Calculated properties

Formula & Space group & System & Functional & Result \\
\hline
alpha-Al2O3 & R-3c & Ca on Al's site next to Ca on Al's site, charge -1, spin 1/2, about C1 symmetry & DD-PBE0 on HSE06 geometries & combined contribution of all aluminum atoms to the net spin magnetisation -0.01 electrons; combined contribution of all calcium atoms to the net spin magnetisation 0.01 electrons; combined contribution of all oxygen atoms to the net spin magnetisation 1.00 electrons \\
AlN & - & magnesium-scandium pair (Mg_Al–Sc_Al), charge 0, spin 1/2, about Cs symmetry & PBEsol on HSE06 geometries & combined contribution of all aluminum atoms to the net spin magnetisation 0.01 electrons; combined contribution of all magnesium atoms to the net spin magnetisation 0.02 electrons; combined contribution of all nitrogen atoms to the net spin magnetisation 0.96 electrons; combined contribution of all scandium atoms to the net spin magnetisation 0.01 electrons \\